DFT results

Q: What does r²SCAN0 give for monoclinic La2O2(O2) [P21/m] (NSP calculation)?
A: The calculated minimum direct band gap is 6.19 eV and the density is 5.92 g cm⁻³.

Q: What does HSE give for rhombohedral BiSbTe3 [R3m]?
A: The calculated minimum direct band gap is 0.65 eV.

Q: What does HSE give for Cu3TaSe3S [R3m]?
A: The calculated minimum direct band gap is 3.06 eV.

Q: What does HSE give for monoclinic Li2ZnSnSe4 [Pc]?
A: The calculated minimum direct band gap is 2.60 eV.
When Li2ZnSnSe4 (Pc) is measured, the band gap is 2.0 eV (monoclinic).

Task: estimate the HSE result for Li3PS4 [I-42m].
Answer: calculated minimum direct band gap 4.04 eV

Task: estimate the HSE result for tetragonal PtTeO4 [P42/m].
Answer: calculated minimum direct band gap 2.41 eV

Q: What does HSE give for rhombohedral YInSe3 [R3m]?
A: The calculated minimum direct band gap is 1.48 eV.

Task: estimate the HSE result for hexagonal elpasolite Cs2NaGaF6.
Answer: calculated minimum direct band gap 8.66 eV

Q: What does r²SCAN give for alpha-lithium aluminium oxide?
A: The calculated minimum direct band gap is 7.55 eV.

Q: What does HSE give for BiAuO2 [C2/c]?
A: The calculated minimum direct band gap is 2.75 eV, the density is 8.92 g cm⁻³ and the energy above the convex hull of competing phases is 58 meV/atom.

Q: What does HSE06+D3 give for monoclinic La5O2NS4 [C2/m]?
A: The calculated minimum direct band gap is 2.74 eV, the density is 5.70 g cm⁻³ and the energy above the convex hull of competing phases is 1 meV/atom.

Q: What does HSE give for tetragonal SrCd4O5 [I4/m]?
A: The calculated minimum direct band gap is 2.27 eV.

Task: estimate the HSE result for orthorhombic CdGaON [Pca21].
Answer: calculated minimum direct band gap 1.69 eV

Task: estimate the HSE result for BaZn2O3 [Cmc21].
Answer: calculated minimum direct band gap 3.55 eV

Task: estimate the r²SCAN result for orthorhombic Ga3SiCN3 [Pmn21].
Answer: calculated minimum direct band gap 2.70 eV

Task: estimate the HSE result for In5As3S3 [Cm].
Answer: calculated minimum direct band gap 1.44 eV